Calculated properties

Q: What does r2SCAN give for Na₃CoO₃ (P1̄)?
A: The shear modulus μ is 29 GPa and the elastic modulus (E) is 73 GPa.

Q: What does LDA give for Sc₆C₃Se₂ (C2/m)?
A: The shear modulus μ is 71 GPa and the elastic modulus (E) is 173 GPa.

Q: What does r2SCAN+U give for KCrO2 (R-3m)?
A: The shear modulus μ is 81 GPa and the elastic modulus (E) is 201 GPa.

Q: What does r2SCAN give for Ti2GaC MAX phase (P63/mmc)?
A: The shear modulus μ is 119 GPa and the elastic modulus (E) is 283 GPa.

Task: estimate the r2SCAN+U result for PrCrTeO6 (P-31c).
Answer: shear modulus μ 67 GPa and elastic modulus (E) 176 GPa

Task: estimate the r2SCAN result for ordered ScSe₀.₇₅S₀.₂₅ (R3̄m).
Answer: shear modulus μ 48 GPa and elastic modulus (E) 123 GPa

Q: What does r2SCAN give for ordered Zr₀.₇₅Ti₀.₂₅N (R3̄m)?
A: The shear modulus μ is 164 GPa and the elastic modulus (E) is 408 GPa.

Task: estimate the r2SCAN result for Sm₄Ag₃Zn (P4/mmm).
Answer: shear modulus μ 28 GPa and elastic modulus (E) 73 GPa

Q: What does r2SCAN+rVV10 give for BaAgBiSe3 (Cmcm)?
A: The shear modulus μ is 23 GPa and the elastic modulus (E) is 60 GPa.

Task: estimate the r2SCAN result for kyanite-type Al₂GeO₅.
Answer: shear modulus μ 114 GPa and elastic modulus (E) 281 GPa

Q: What does r2SCAN give for La₃Pt₄ (R3̄)?
A: The shear modulus μ is 24 GPa and the elastic modulus (E) is 66 GPa.

Q: What does r2SCAN+U give for MnCr2O8 (P-1)?
A: The shear modulus μ is 18 GPa and the elastic modulus (E) is 43 GPa.

Task: estimate the r2SCAN+U result for Sr2Mn(OH)6 (P21/c).
Answer: shear modulus μ 28 GPa and elastic modulus (E) 73 GPa

Task: estimate the r2SCAN result for MgSn₃ (Pm3̄m).
Answer: shear modulus μ 12 GPa and elastic modulus (E) 34 GPa

Q: What does r2SCAN give for Co₂Ge₃ (C2/c)?
A: The shear modulus μ is 66 GPa and the elastic modulus (E) is 169 GPa.

Q: What does r2SCAN give for Ti₄CrBi₂ (I4/mcm)?
A: The shear modulus μ is 49 GPa and the elastic modulus (E) is 119 GPa.

Q: What does r2SCAN+U give for Pr₂MnZrO₆ (P2₁/c)?
A: The shear modulus μ is 64 GPa and the elastic modulus (E) is 169 GPa.

Q: What does r2SCAN+U give for Sm₂CoMnO₆ (P2₁/c)?
A: The shear modulus μ is 81 GPa and the elastic modulus (E) is 212 GPa.

Q: What does r2SCAN+U give for NiVF₆ (R3̄)?
A: The shear modulus μ is 35 GPa and the elastic modulus (E) is 77 GPa.

Q: What does r2SCAN give for LaNi4As2 (P42/mnm)?
A: The shear modulus μ is 61 GPa and the elastic modulus (E) is 161 GPa.

Task: estimate the r2SCAN result for corundum-type In2O3 (R-3c).
Answer: shear modulus μ 68 GPa and elastic modulus (E) 182 GPa
Experimentally, In2O3 (phase not stated) has a Young's modulus of 160.03 GPa (film, 298 K, crystallised by plasma bombardment at -800 V bias, on glass, 30 nm indentation depth, nanoindentation).

Task: estimate the r2SCAN result for K2Mo3O10 (C2/c).
Answer: shear modulus μ 10 GPa and elastic modulus (E) 27 GPa

Task: estimate the r2SCAN result for Sr₃SiO₅ (strontium oxyorthosilicate) (P6₃mc).
Answer: shear modulus μ 44 GPa and elastic modulus (E) 113 GPa

Q: What does r2SCAN+U+rVV10 give for Ge₂Te₃ (P3̄1m)?
A: The shear modulus μ is 14 GPa and the elastic modulus (E) is 36 GPa.

Task: estimate the r2SCAN+rVV10 result for AgHgAsS3 (Cc).
Answer: shear modulus μ 17 GPa and elastic modulus (E) 44 GPa

Q: What does r2SCAN give for Ti₂Tc₃ (I4/mmm)?
A: The shear modulus μ is 114 GPa and the elastic modulus (E) is 293 GPa.

Task: estimate the r2SCAN+rVV10 result for Sc11Nb3O24 (P1).
Answer: shear modulus μ 82 GPa and elastic modulus (E) 214 GPa

Q: What does r2SCAN give for L12 LuPd₃?
A: The shear modulus μ is 56 GPa and the elastic modulus (E) is 149 GPa.

Task: estimate the r2SCAN result for Ta₃Al (Cmcm).
Answer: shear modulus μ 82 GPa and elastic modulus (E) 216 GPa

Task: estimate the r2SCAN+rVV10 result for BaIn₃Sn₂ (C2/m).
Answer: shear modulus μ 20 GPa and elastic modulus (E) 51 GPa

Task: estimate the r2SCAN result for Fe2Be (I4/mcm).
Answer: shear modulus μ 116 GPa and elastic modulus (E) 278 GPa

Task: estimate the PBEsol result for TiSnSi (C2/c).
Answer: shear modulus μ 62 GPa and elastic modulus (E) 157 GPa